DFT results

Crystal	System	Method	Remark	Infrared intensity per cell for polarization perpendicular to the surface [km/mol]
hydroxylated α-cristobalite SiO$_{2}$(101) (single silanols, 4.9 OH/nm²)	band of the antisymmetric Mo-Cl stretch of Cl bonded to Mo (the higher in wavenumber of 2 such; one mode per cell) at the reacting site after the step O-MoCl4* + SiH4 → O-MoHCl3* + SiH3Cl (earlier: MoCl5 binds at O-H and loses Cl as HCl), 1.6 nm² cell	GGA-PBEsol	not checked against measurements; the product may have lower forms; less sure, as it couples to atoms that were held	0.0